Simulation summary

formula & space group & functional & electronic density of states near the Fermi level (within about 0.2 eV) [states/eV per atom] & mean Fermi speed [10⁵ m/s] \\
\hline
Mg1 Sr1 Zn2 & #166 & LDA & 0.596 & 5.304 \\